Computed values

r2SCAN+rVV10 gives the reaction [C6H5S]* + Ru(tmm)(CO)3 → [C6H5S]Ru(tmm)(CO)2* + CO (Ru(tmm)(CO)3 = tricarbonyl(trimethylenemethane)ruthenium) at a full inhibitor layer of benzenethiol (bound by PhSH → C6H5S* + ½ H2; 5.4 per nm²), less one molecule per cell, on bare Cu(111) surface (lateral cell area: 1.48 nm²) (remark: not checked against measurements; a lower path may exist; from a constrained structure, not a true saddle) a transition-state energy relative to the separated reactants of 4.14 eV and an activation energy from the adsorbed state of 4.58 eV.
r2SCAN+rVV10 gives the reaction O-H* + HfCp(NMe2)3 → O-Hf(C5H5)(NMe2)2* + HNMe2 (HfCp(NMe2)3 = (cyclopentadienyl)tris(dimethylamido)hafnium) at a full inhibitor layer of 1,2,4-triazole (bound by triazole + OH* → C2H2N3* + H2O; 3.4 per nm²), less one molecule per cell, on amorphous SiO2 with 4.1×10¹⁴ OH/cm² (lateral cell area: 1.45 nm²) (remark: not checked against measurements; from a constrained structure, not a true saddle; one patch of a glass that a learned potential made; the slab has a lower form) a transition-state energy relative to the separated reactants of -0.58 eV, an activation energy from the adsorbed state of 0.34 eV and a ΔE_TS = E_TS(with inhibitor) − E_TS(without inhibitor), best site on each surface of 1.01 eV.
optB88-vdW//r2SCAN+rVV10 predicts that the reaction O-H* + HfCl4 → O-HfCl3* + HCl at a full inhibitor layer of (dimethylamino)trimethylsilane (bound by SiMe3(NMe2) + H* → SiC3H9* + C2H7N; 2.7 per nm²), less one molecule per cell, on amorphous MoO3 with 4.1 OH per nm² (a model of molybdenum's native oxide) (1.46 nm² cell) (remark: not checked against measurements; a surface atom is drawn up, over an unknown barrier; an unconfirmed saddle; one patch of a glass that a learned potential made) has a transition-state energy relative to the separated reactants of -0.67 eV, an activation energy from the adsorbed state of 0.61 eV and a ΔE_TS = E_TS(with inhibitor) − E_TS(without inhibitor), best site on each surface of -0.01 eV.
rev-vdW-DF2//r2SCAN+rVV10 gives the reaction Hf(NMe2)4 → C8H23HfN4* + H* (by C-H scission; Hf(NMe2)4 = tetrakis(dimethylamido)hafnium) at a full inhibitor layer of chlorotrimethylsilane (bound by SiMe3Cl → SiC3H8Cl* + ½ H2; 1.9 per nm²), less one molecule per cell, on bare Ru(0001) surface (lateral cell area: 1.57 nm²) (remark: not checked against measurements; the inhibitors move aside, over an unknown barrier; the reference layer relaxed to a lower form) a transition-state energy relative to the separated reactants of -1.35 eV, an activation energy from the adsorbed state of 0.35 eV, a ΔE_TS = E_TS(with inhibitor) − E_TS(without inhibitor), best site on each surface of 1.48 eV and a reaction energy from the separated reactants to the adsorbed products of -2.08 eV.